Calculated properties

| Formula | Space group | Case | Functional | Remark | Result |
|---|---|---|---|---|---|
| Pd₂Te | - | thin film exposing the (001) face, t ≈ 12 Å, outermost Pd atoms replaced with Ni | SCAN+rVV10 | - | density of states within about 0.2 eV of the Fermi level 0.670 states/eV per atom |
| ReB2-type ruthenium diboride | - | (101̄0) surface, 5.0 Å slab | WC | doubtful | density of states within about 0.2 eV of the Fermi level 0.321 states/eV per atom |
| Mn₃Fe | #194 | (101̄1) surface, 11.5 Å slab | DFT (PBEsol) | - | density of states within about 0.2 eV of the Fermi level 1.363 states/eV per atom |
| La₂NiS | #63 | (001) surface, 8.2 Å slab | HISS | - | density of states within about 0.2 eV of the Fermi level 0.414 states/eV per atom |
| CaFeIrP₂ | #119 | - | HSE06 hybrid DFT | - | density of states within about 0.2 eV of the Fermi level 0.222 states/eV per atom |
| TbPo | #225 | - | DFT-LDA | - | density of states within about 0.2 eV of the Fermi level 6.004 states/eV per atom; mean Fermi velocity 0.852 10⁵ m/s; spin polarisation near the Fermi level -83.42 %; largest spin moment on one atom 6.529 μB |
| Zr₄CoPd | #124 | (101) surface, 8.3 Å slab | optPBE-vdW | - | density of states within about 0.2 eV of the Fermi level 1.183 states/eV per atom |
| LaYInGa | #99 | (110) surface, 13.0 Å slab | optPBE-vdW | - | density of states within about 0.2 eV of the Fermi level 0.809 states/eV per atom |